First-principles data

Calculations on a neutral phosphorus-on-antimony antisite defect (PSb) in In₄SbP₃ (space group P4̄3m) (cell size N_atoms = 32) with B3LYP yield a computed maximum bandgap in the neighbourhood of the Fermi energy of 1.016 eV and a computed HOMO-LUMO gap of 1.016 eV. Calculations on a tantalum-on-titanium substitution (TaTi) in TiMo₇ (space group Cmmm) (1 in every 4 substituted) with DFT-r2SCAN yield a substitution energy E_sub of 0.14 eV. With PBE+D3(BJ), we obtain for the neutral antimony vacancy (VSb) (site 3 of 3) in BiSb₃SeTe₅ (space group Cm) (30-atom supercell, referenced to the pure elements) a formation energy E_f of 1.95 eV. Calculations on Pt₂STe₂Se (space group P3m1) with r2SCAN+rVV10 (remark: doubtful: it includes the strain energy of another functional's geometry) yield a ΔHf of -0.41 eV per atom. Calculations on P₂TaNbO₈ (space group Immm) with RPBE (remark: doubtful: it includes the strain energy of another functional's geometry) yield an enthalpy of mixing ΔH_mix from the Cmmm end members PTaO₄ and PNbO₄ of -5.363 meV atom⁻¹. Calculations on an indium-on-tin substitution (InSn) in TiSn₂Se₆ (space group P3̄m1) (1 in every 8 substituted) with PET-OMat-S (machine-learned potential) (remark: doubtful: it includes the strain energy of another functional's geometry) yield a substitution energy E_sub of 0.39 eV. With LDA (VWN), we obtain for a two-dimensional structure of CdI2-type CoO₂ (number of layers: 5) a total magnetic moment per atom of 0.28 μB per atom. With DFT-r2SCAN, we obtain for a (112̄0) slab of ZrNb₃C₂N₂ (space group P3m1) (4.6-Å-thick slab) (remark: doubtful: it includes the strain energy of another functional's geometry) a γ_surf of 3.01 J/m2.